Computed values

According to r2SCAN, Pt2RhCe (P4/mmm, tetragonal) has a formation energy per atom of -0.93 eV atom⁻¹.
According to r2SCAN+U, V3O10As (Pc, monoclinic) has a formation energy per atom of -2.05 eV atom⁻¹.
According to r2SCAN+rVV10, Cs2SbBr2Cl4 (P4/mmm, tetragonal) has a formation energy per atom of -1.57 eV atom⁻¹.
At the r2SCAN+rVV10 level, ScNi2SbO6 (R3, rhombohedral) shows a formation energy per atom of -2.06 eV atom⁻¹.
According to r2SCAN, Li2MgPd2Ge (P3m1) has a formation energy per atom of -0.49 eV atom⁻¹.
At the r2SCAN+rVV10 level, hexagonal Ge2Sb2Te5 (P-3m1, trigonal) shows a formation energy per atom of -0.09 eV atom⁻¹. Experimentally, Ge2Sb2Te5 (P-3m1) has a formation enthalpy of -96.16 kJ/mol (layered tetradymite-like, 298 K, silver-saturated, extrapolated from 455-505 K, EMF of galvanic cells).
At the r2SCAN+U level, TiCoLi4O6 (P2/m, monoclinic) shows a formation energy per atom of -2.27 eV atom⁻¹.
At the r2SCAN+D4 level, ZrCl3 (P63/mcm) shows a formation energy per atom of -2.10 eV atom⁻¹. Measurements on ZrCl3 (phase not stated) find a formation enthalpy of -171 kcal/mol (298 K).
At the r2SCAN+U level, VK2O3 (Cmcm, orthorhombic) shows a formation energy per atom of -2.29 eV atom⁻¹.
At the r2SCAN level, ZnCuPt2 (Fm-3m, cubic) shows a formation energy per atom of -0.41 eV atom⁻¹.
According to r2SCAN+U, LiReO4 (Fdd2) has a formation energy per atom of -2.08 eV atom⁻¹. Experiment gives LiReO4 (phase not stated) a formation enthalpy of -253.4 kcal/mol (298 K).
According to r2SCAN, Bi3Cd4Cs (P4/mmm, tetragonal) (non-spin-polarized) has a formation energy per atom of -0.20 eV atom⁻¹.